At the scalar-relativistic Hartree-Fock level, the hydrogen–boron neutral-atom pair in isolation (collision: head-on, energy: CM frame, electronic state: lowest found) (remark: not checked against measurements) shows a r_min at 1 eV of 0.817 Å, a r_min at 3 eV of 0.754 Å, a r_min at 10 eV of 0.626 Å, a r_min at 30 eV of 0.4626 Å, a r_min at 100 eV of 0.2692 Å and a r_min at 300 eV of 0.1338 Å.
At the rev-vdW-DF2//r2SCAN+rVV10 level, imidazole adsorbed on α-cristobalite SiO2(101) with 4.9 single silanols per nm² (adsorbed without dissociation, 0.61/nm²) (remark: the same calculation in r2SCAN+rVV10 missed its lab check) shows an adsorption energy (negative if bound) of -1.05 eV.